First-principles data

TiO$_2$ in #59 by DFT-r2SCAN -> E$_{form}$ -3.3 eV atom⁻¹; vs measured: TiO2 (phase not stated): formation enthalpy = -939.7 kJ/mol (298.15 K)
LiMgAs in #129 by DFT-r2SCAN -> theoretical minimum direct energy gap 1.93 eV
CuAlGe$_2$N$_4$ in #7 by DFT-HSE06 -> theoretical minimum direct energy gap 2.46 eV
TiCrNi3Si in R3m by DFT-r2SCAN -> compression modulus 192 GPa
K$_3$CuF$_6$ in #225 by DFT-r2SCAN -> E$_{form}$ -2.5 eV atom⁻¹
MgMnN$_2$ in #122 by DFT-r2SCAN -> crystallographic density D$_x$ 3.87 g/cc, crystal binding energy relative to isolated atoms 4.23 eV atom⁻¹, DOS(E$_F$) 0.336 per eV per atom
LaTiO2N in Ima2 by DFT-HSE06 -> theoretical minimum direct energy gap 2.28 eV, crystallographic density D$_x$ 6.35 g/cc
ZnAl$_2$S$_4$ in #7 by r2SCANh -> magnetic moment per atom 0.0 μB/atom
BeGeN$_2$ in #33 by DFT-r2SCAN -> electronic dielectric permittivity ε$_{el}$ (r2SCAN meta-GGA) 4.92
ZrTi$_4$Zn$_2$ in #139 by DFT-r2SCAN -> E$_{form}$ -0.1 eV atom⁻¹
CsZr$_2$Cl$_9$ in #160 by r2SCAN+rVV10 -> magnetic moment per atom 0.0 μB/atom
Li$_5$Be$_2$Cd$_3$P$_5$ in #5 by DFT-HSE06 -> theoretical minimum direct energy gap 2.39 eV
Ca$_2$BN$_2$(N$_3$) in #12 by r2SCAN+rVV10 -> crystallographic density D$_x$ 2.22 g/cc, energy relative to competing phases 47 meV/atom, crystal binding energy relative to isolated atoms 5.22 eV atom⁻¹
Cd3Mn2O5 in C2/m by r2SCAN+U -> volume per atom 12 Å³ per atom
NaMnCrO$_4$ in #74 by r2SCAN+U -> site magnetic moment (max.) 2.79 μB, μ$_{0M}$ 0.92 T, energetic preference for ferromagnetism over the lowest-lying alternative ordering 8 meV per magnetic atom
RuB in #194, (10$\bar{1}$0) surface plane by DFT-r2SCAN -> electron work function 5.1 eV
Na$_4$SrSI$_4$ in #139 by DFT-r2SCAN -> magnetic moment per atom 0.0 μB/atom
NaInS$_2$ in #10 by r2SCAN+rVV10 -> magnetic moment per atom 0.0 μB/atom
LaNiO3 in R-3c by DFT-r2SCAN -> site magnetic moment (max.) 0.98 μB, μ$_{0M}$ 0.21 T, magnitude of the spin polarization at the Fermi level 100 %, energetic preference for ferromagnetism over the lowest-lying alternative ordering 13 meV per magnetic atom
LaTeF in P4/nmm by r2SCAN+rVV10 -> E$_{form}$ -3.1 eV atom⁻¹
ZrPtGe in #216 by the RPA on formation and cohesion (on PBEsol's orbitals) (remark: from hcp Zr) -> ΔE$_f$^RPA -1.04 eV atom⁻¹
CsMnVF$_6$ in #74 by r2SCAN+U -> E$_{form}$ -3.1 eV atom⁻¹
BaGa$_2$Se$_4$ in #66 by r2SCAN+rVV10 -> compression modulus 32 GPa
Mg$_2$RuH$_4$ in #63 by DFT-r2SCAN -> crystallographic density D$_x$ 3.66 g/cc, energy relative to competing phases -35 meV/atom, crystal binding energy relative to isolated atoms 3.12 eV atom⁻¹